Simulation summary

missing O atom with H added, near the boundary of amorphous Al2O3 on amorphous SiO2, 0.5 Å into the amorphous SiO2 from interface 1 | DFT-r2SCAN (remark: one site in one model; includes a wider rearrangement of the stack; the passivant doesn't stay bonded at the defect; an unsure charge correction; its depth differs with its charge; not checked against measurements) | Eb(H) referenced to H interstitial 4.3 Å inside a-SiO2, bound > 0, EF = EV of a-Al2O3: 0.16 eV